Computed values

crystal, system, method, remark, energy above the polar Pca2_1 film [meV per formula unit]
"HfO2, polar orthorhombic phase (Pca21)", "film constrained in plane to the (011) net of the polar phase, biaxially strained by +3%, in its own energetically favored orientation", DFT (LDA), not checked against measurements, 0.0